DFT-PBE run on W3N8 (space group Cmmm, #65), (100)-plane biaxial strain: -0.5% finished: density of states within about 0.4 eV of the Fermi level = 0.772 states/eV per atom, energy relative to the unstrained cell = 0.990 meV/atom, mean in-plane stress, positive in tension = -2.424 GPa
PBEsol+SOC run on Hf2ZrNbO8 (space group Pmm2, #25), (010)-plane biaxial strain: +1.2% (remark: doubtful) finished: density of states within about 0.4 eV of the Fermi level = 0.250 states/eV per atom
BLYP run on Zr4Al2CN (space group P-31m, #162) finished: density of states within about 0.4 eV of the Fermi level = 0.366 states/eV per atom
DFT-PBEsol run on TaNb2WO8 (space group P-1), -1% uniaxial strain along [010] finished: density of states within about 0.4 eV of the Fermi level = 0.432 states/eV per atom, energy relative to the unstrained cell = 1.048 meV/atom, uniaxial stress, positive in tension = -3.026 GPa
LAK run on Li4Fe4As3Bi (space group P4mm, #99), spin-unpolarized finished: density of states within about 0.4 eV of the Fermi level = 0.575 states/eV per atom
DFT-PBE run on ordered Hf0.25Zr0.5Ti0.25Si2 (space group Cm, #8), +6.75% shear, axes [001] and [010] finished: density of states within about 0.4 eV of the Fermi level = 0.277 states/eV per atom, energy relative to the unstrained cell = 25.15 meV/atom, shear stress = 7.358 GPa
PBE+rVV10L run on Ti4CoAl7 (space group Imm2, #44), (001)-plane biaxial strain: -4.5% finished: density of states within about 0.4 eV of the Fermi level = 0.565 states/eV per atom
revPBE run on Hg2Re2O7 (space group Fd-3m, #227) finished: density of states within about 0.4 eV of the Fermi level = 0.554 states/eV per atom, spin polarisation near the Fermi level = -0.24 %, largest spin moment on one atom = 0.308 μB
PBE+D3(BJ) run on ordered HfS0.25Se1.5Te0.25 (space group P3m1, #156), +3% strain along the [1-100] axis, no transverse cell relaxation (remark: doubtful) finished: density of states within about 0.4 eV of the Fermi level = 0.123 states/eV per atom
r²SCAN+rVV10 run on Pt5Al3 (space group Pbam, #55), (001)-plane biaxial strain: +2.4% finished: density of states within about 0.4 eV of the Fermi level = 0.253 states/eV per atom
DFT-PBE run on BaAuFeAs2 (space group F222, #22) finished: density of states within about 0.4 eV of the Fermi level = 0.473 states/eV per atom, largest spin moment on one atom = 2.851 μB
DFT-r2SCAN run on ordered Hf0.125Ti0.875N (space group P2/m, #10) finished: density of states within about 0.4 eV of the Fermi level = 0.406 states/eV per atom
DFT (LDA) run on Sn6SiC5 (space group Cm, #8), at 4 GPa finished: density of states within about 0.4 eV of the Fermi level = 0.259 states/eV per atom
rSCAN run on W2Mo2SeTe7 (space group Pm) finished: density of states within about 0.4 eV of the Fermi level = 0.268 states/eV per atom
vdW-DF-cx run on ordered WTaS1.5Se2.5 (space group P3m1, #156), constrained to the W2Ti2S3Se5 lattice finished: density of states within about 0.4 eV of the Fermi level = 0.346 states/eV per atom
DFT-PBE run on GaAlNAs (space group P3m1), +2% biaxial strain in the (0001) plane finished: density of states within about 0.4 eV of the Fermi level = 0.098 states/eV per atom, energy relative to the unstrained cell = 6.967 meV/atom, mean in-plane stress, positive in tension = 3.176 GPa